Compound  Symmetry  System  Functional  Surface energy per unit area [J/m^2]
cesium calcium bromide (Cs3Ca2Br7)  I4/mmm, no. 139  (100) surface plane  DFT-r2SCAN  0.18
MoSi2-type Zr2Pd  -  (107) surface plane  DFT-r2SCAN  1.78